Computed values

Within r²SCAN, AgPd₈Sn₂ (space group Immm, #71) is found to have a nearest neighbours (Pd–Sn) of 2.69 Å and a nearest neighbours (Pd–Ag) of 2.75 Å.
Within r²SCAN, Al₃Ni₂V (space group P4/mmm, #123) is found to have a nearest neighbours (Ni–Al) of 2.46 Å and a nearest neighbours (V–Al) of 2.76 Å.
LiSrTmCl6 (space group P-31c) was studied in r2SCAN+rVV10, where its nearest neighbours (Li–Cl) equals 2.56 Å, its nearest neighbours (Tm–Cl) equals 2.59 Å and its nearest neighbours (Sr–Cl) equals 2.89 Å.
Within r2SCAN+rVV10, ordered Cs₀.₂₅Rb₀.₂₅K₀.₅H (space group I4/mmm, #139) is found to have a nearest neighbours (Rb–H) of 2.85 Å, a nearest neighbours (Cs–H) of 2.96 Å and a nearest neighbours (K–H) of 2.96 Å.
BaBi₂Na₂Rb₂ (space group R-3m, #166) was studied in r2SCAN+rVV10, where its nearest neighbours (Na–Bi) equals 3.24 Å, its nearest neighbours (Na–Ba) equals 3.63 Å and its nearest neighbours (Rb–Rb) equals 3.79 Å.
Within r²SCAN, ZrRhIrGa (space group I-4m2) is found to have a nearest neighbours (Rh–Ga) of 2.75 Å, a nearest neighbours (Zr–Ir) of 2.75 Å and a nearest neighbours (Zr–Rh) of 2.75 Å.
Within r²SCAN, Ca2Zn15In2 (space group R-3m) is found to have a nearest neighbours (Zn–Zn) of 2.55 Å, a nearest neighbours (Zn–In) of 2.76 Å and a nearest neighbours (Ca–In) of 3.13 Å.
B₂GaMg₂Pt₅ (space group P4/mbm, #127) was studied in r²SCAN, where its nearest neighbours (Pt–B) equals 2.24 Å, its nearest neighbours (Mg–B) equals 2.61 Å and its nearest neighbours (Pt–Ga) equals 2.63 Å.